Calculated properties

| Crystal | Theory | Remark | Result |
|---|---|---|---|
| isolated Cu adatom on Cu(100) with in-surface Ge at a concentration of 1/4 ML | r2SCAN+rVV10 | the added element's arrangement is assumed | nearest-neighbor Ge distance at the lowest-energy site 2.35 Å; perpendicular height over the clean surface's highest atom, in the most favorable site 1.41 Å; Bader charge in the most favourable adsorption site 0.00 e; abs(m_s) of the adatom from Hirshfeld partitioning, lowest-energy adsorption site 0.00 μB |
| a single Ir adatom on bare Ge(100), with buckled dimers (p(2×2)) | r2SCAN+rVV10 | a lower site may have been missed | adatom–Ge bond length (shortest) at the lowest-barrier diffusion transition state 2.25 Å; z_TS − z_top(clean) for the lowest-barrier hop 0.40 Å; atoms-in-molecules (AIM) charge at the saddle point of the minimum-barrier hop -0.61 e; size of the adatom's Hirshfeld spin moment at the activated state of the easiest hop 0.46 μB |